fluorinated silicate glass (SiOF) containing 7 at.% F (Si36F8O68 cell), reaction Si-O + HBr → Si-Br + H-O of one molecule with one Si-O bond, single typical site: bond length 1.62 Å, Si under attack with 4 O neighbors, departing O with 2 Si neighbors and a bond angle of 142°
functional: r2SCAN on r2SCAN+rVV10 geometries
remark: barely checked against measurements; the glass is a bond-switching model; probably about 0.2 eV too low, to judge by coupled cluster on molecules; the highest of 2 saddles
transition-state energy (relative to the free gas and the empty glass): 2.08 eV
activation barrier (from the molecule's lowest state beside the bond): 2.23 eV

elementary step cyclo[CH2CH2CH2CH2CH2CH]* → cyclo[CH2CH2CH2CH2CHCH]* + H* on C54-type TiSi2(131) with mixed Si/Ti termination (lattice setting a < b < c)
functional: rev-vdW-DF2
C-H distance in the transition state (breaking bond): 1.58 Å
magnitude of the transition state's imaginary frequency (rigid slab): 789 cm-1
net Bader charge on the adsorbate in the transition state: -0.50 e
zero-point correction to the forward barrier: -0.17 eV

amorphous In-Ga oxide (In:Ga = 3:1), Ga atom (bonded to 4 O at 1.85 to 1.89 Å), defect-free, quenched sample 7
functional: HSE06 on r2SCAN geometries
remark: such values missed their lab check; a learned potential made the glass
quadrupole coupling C_Q of ⁷¹Ga: -10.0 MHz

gas-phase dissociation NiMe2(cod) → NiMe(cod) + CH3, cod: 1,5-cyclooctadiene
functional: r2SCAN-D4//ωB97X-D3(BJ)
remark: not checked against measurements
bond dissociation energy at 0 K: 2.01 eV

monoclinic HfO2 (space group #14), Hf-site Ir, charge 0, spin 1/2, about C1 symmetry, nucleus: Hf with 7 O at 2.05 to 2.29 Å, 3.35 Å from the atom with the most spin
functional: PBEsol on HSE06 geometries
net spin on the atom (in its Voronoi cell): 0.002 electrons

second intermediate in the aqueous cleavage of the Si-C bond of SiF3-CH=CH2 (a cluster model of a low-k film, as made or after a plasma) by F⁻, 3 further explicit waters, etchant at 1 mol/L, associative path; at this point: adduct
functional: B3LYP-D4/C-PCM
Si-C distance (bond to the leaving group): 1.894 Å
Si-O distance (new bond): 2.015 Å
angle between the new bond and the bond to the leaving group: 179 degrees

amorphous In-Ga-Zn oxide (In:Ga:Zn = 1:4:1), O atom (bonded to 1 In, 2 Ga and 1 Zn; 2.61 Å from the defect) at interstitial H (charge -1; as H on metal; nearest metals Zn at 1.8 Å, In at 1.9 Å, Ga at 2.9 Å, Zn at 2.9 Å and In at 3.1 Å)
functional: LAK on r2SCAN geometries
remark: such values missed their lab check; a learned potential made the glass; usually not the lowest form at this charge
quadrupole coupling C_Q of ¹⁷O: 1.17 MHz

freestanding HfO2 membrane with (001) faces and 6 cation layers, derived from the monoclinic P21/c polymorph, bare 2×1 supercell of 53 Å² with 1 Zr substituting for Hf, dopants in the surface cation layer
functional: r2SCAN+rVV10
remark: this method missed its lab check
segregation energy from the film's middle (negative if favorable): -0.195 eV per Zr

Ru(chd)(CO)3 adsorbed on Ru(10-15), chd: 1,3-cyclohexadiene
functional: optB88-vdW//rev-vdW-DF2
remark: the same calculation in rev-vdW-DF2 missed its lab check; some starts fell apart, so it may be short-lived
adsorption energy (negative if bound): -4.28 eV
formation energy (against Ru(s), CH4(g), H2O(g) and H2(g)): 7.41 eV

Hf0.5Zr0.5O2, tetragonal, S.G. P42/nmc, cation sites 9.38% Y and 9.38% V, relaxed lattice parameters and positions (zero stress), one Hf13Zr13Y3V3O64 SQS, no configurational averaging
functional: r2SCAN+rVV10
mean Born effective charge of Y: 4.06 e
mean Born effective charge of Hf: 5.36 e
mean Born effective charge of Zr: 5.43 e
mean Born effective charge of V: 4.96 e
mean Born effective charge of O: -2.61 e

Br-passivated 2×1 Si(100) surface with each dimer atom capped by a single Br, one impact of a neutral 25 eV Ne atom, normal incidence, impact parameter 0.93 Å to Br (2.1 Å above the top) and 0.70 Å to Si (at the top), slab at 0 K
functional: r2SCAN molecular dynamics
remark: one trajectory, not a mean
kinetic energy of the atoms that stay (at the run's end, after 616 fs): 3.40 eV
gain in potential energy (at the run's end, after 616 fs): 7.46 eV
energy carried off by the damping that stands for the surrounding solid (at the run's end, after 616 fs): 7.80 eV

isolated Ni adatom on Cu(110)
functional: r2SCAN+rVV10
distance to the nearest Cu atom (at the easiest hop's saddle): 2.28 Å
height above the clean surface's outermost atom (at the easiest hop's saddle): 1.04 Å
Bader charge (at the easiest hop's saddle): 0.05 e
magnitude of its Hirshfeld spin moment (at the easiest hop's saddle): 0.94 μB

amorphous In-Ga oxide (In:Ga = 1:1), Ga atom (bonded to 5 O; to 4 O without the defect; 2.12 Å from the defect) at an O vacancy (charge +2; the missing O was bonded to 1 In and 2 Ga; nearest metals Ga at 1.9 Å, Ga at 2.1 Å, In at 2.4 Å, In at 3.4 Å and In at 3.6 Å)
functional: DFT (r2SCAN)
remark: such values missed their lab check; a learned potential made the glass
quadrupole coupling C_Q of ⁷¹Ga: -21.2 MHz
field-gradient asymmetry η: 0.84

In-Ga-Zn oxide (amorphous, 1:1:2 metal atomic ratio), O atom (neighbours Zn at 1.99 Å (which has 5 O), In at 2.15 Å (6 O), In at 2.16 Å (5 O); 3.19 Å from the defect) at an O vacancy with one H 3.6 Å away (charge 0; as H on metal; the missing O was bonded to 1 In, 1 Ga and 2 Zn; the metals nearest to the vacant site are In at 2.0 Å, In at 2.0 Å, Zn at 2.1 Å, Ga at 2.6 Å and Zn at 3.3 Å)
functional: LAK on r2SCAN geometries
remark: not checked against measurements; a learned potential made the glass; it may ionize in a larger cell; this form is never the stable one in HSE06
isotropic ¹⁷O hyperfine coupling: -45.6 MHz
principal ¹⁷O hyperfine value (smallest in size): -38.4 MHz
principal ¹⁷O hyperfine value (middle in size): -38.6 MHz
principal ¹⁷O hyperfine value (largest in size): -59.7 MHz

post-reaction complex of the ligand exchange TiF4 + SiCl(CH3)3 → TiClF3 + SiF(CH3)3 in the gas phase, total electron spin 0
functional: ωB97X-D3(BJ)
Si-F distance (bond that the reaction forms): 1.66 Å
Si-F Mayer bond order (bond that the reaction forms): 0.82

clean (0001) face of Al2O3 in the alpha phase, surface Al atom (bonded to 3 O, and to C of the adsorbate; 0.5 Å above the adsorbate-free surface's top heavy atom) beside intact adsorbed C2H2, coverage = 0.73/nm2
functional: r2SCAN ΔSCF on r2SCAN+rVV10 geometries
core-level Al 2p3/2 binding-energy shift (relative to the substrate's own line): -0.55 eV
initial-state part of the Al 2p3/2 shift (relative to the substrate's own line): -0.87 eV
final-state (screening) part of the Al 2p3/2 shift (relative to the substrate's own line): 0.32 eV